Calculated properties

Compound & Symmetry & Theory & Topological gap (HSE06) [eV] \\
\hline
Ruddlesden-Popper Sr₂TiO₄ & #139 & HSE06 with spin-orbit coupling & 0.00 \\